Calculated properties

(110) silicon with HfO2 over an interlayer of SiO2, O atom (bonded to 1 Si at 1.64 Å and 2 Hf at 2.14 to 2.20 Å; 2.4 Å from the defect's centre; 0.6 Å into the amorphous SiO2 from the SiO2/HfO2 interface nearest the channel's upper face) at an O vacancy (charge 0; 1.5 Å into the amorphous HfO2 from the SiO2/HfO2 interface nearest the channel's upper face) in a stack by hybrid DFT (HSE06) (remark: one small model of the interface) → intrinsic-atomic-orbital (IAO) charge of O (ground state) -0.84 e